Simulation summary

With DD-PBE0 on r²SCAN geometries, we obtain for amorphous LaAlO$_3$ with one added Cu atom (charge q = 0, average of all cells) (remark: not checked against measurements; a learned potential made the glass; charge or spin leaves the guest in some cells) a barrier to migrate 10 Å from its lowest site of 1.49 eV.

Calculations on an extra Ga atom in fluorosilicate glass (SiOF) with 7% F (charge +1, mean over cells) with r2SCAN (remark: not checked against measurements; the glass is a bond-switching model; a lower path may be missing) yield a barrier to migrate 10 Å from its lowest site of 0.81 eV.

With PBEsol on r²SCAN geometries, we obtain for amorphous TiO$_2$ with one added Cu atom (charge q = +2, average of all cells) (remark: not checked against measurements; a learned potential made the glass; a lower path may be missing) a barrier to migrate 10 Å from its lowest site of 1.62 eV.

With r2SCAN, we obtain for an extra Al atom in amorphous LaAlO3 (charge +3, mean over cells) (remark: not checked against measurements; a learned potential made the glass; a lower path may be missing) a barrier to migrate 10 Å from its lowest site of 3.72 eV.